According to TM, a neutral As interstitial in In3AlAs4 (R3m) (48-atom cell) has a theoretical gap between filled and empty levels of 0.000 eV.